DFT results

RbCu2CoO3 in Pnma by r2SCAN → net spin moment 0.6 μB/atom
WTi3C4 in R-3m, -2% biaxial strain in the (0001) plane by PBEsol → length of lattice vector a 2.979 Å, c 30.31 Å, density 8.030 g/cm3, mean nearest-neighbour distance 2.129 Å, minimum first-shell distance around C 2.117 Å, first-shell C bond distance (max.) 2.143 Å
GaSe, two-dimensional crystal by PW91 → electron affinity 3.8 eV
Zn3Cs2N2O in No. 191 by LDA (remark: without LO-TO splitting) → maximum zone-center phonon frequency (no LO-TO splitting) 919 cm^-1
YScGa2O6 in P-3m1, -1.5% biaxial strain in the (10-10) plane by r2SCAN → c 11.52 Å, density 5.302 g/cm3, mean nearest-neighbour distance 1.968 Å, minimum first-shell distance around Ga 1.893 Å, first-shell Ga bond distance (max.) 1.978 Å, strain along the (10-10) plane normal 1.573 %
K2PtCl6-type HfRb2Cl6 by PBEsol → density 3.654 g/cm3, mean nearest-neighbour distance 2.691 Å, length of lattice vector a 10.07 Å, average Hf-site bond length (6 nearest neighbors) 2.443 Å
ZrTi2VN4 in No. 10, (010)-plane biaxial strain: -2% by PBE → calculated energy band gap 0.0 eV
orthorhombic perovskite NbKO3, -2% axial strain in the [100] direction by PBE → strain energy per atom 3.954 meV atom⁻¹, uniaxial stress (+ tensile, − compressive) -4.568 GPa
CuNiCo in No. 156 by PBEsol → formation energy per atom 0.1 eV per atom
AlInCaO4 in No. 160 by PBEsol → formation energy per atom -2.5 eV per atom
InAl2F9 in P4/mmm by mBJ → me* 0.77 mₑ
AlP in No. 186, cell parameters taken from AlAs by GW (G0W0@PBEsol) → calculated smallest valence-to-conduction band gap at the same k-point 2.897 eV [measured: unstrained AlP (F-43m): smallest direct gap = 3.62 eV]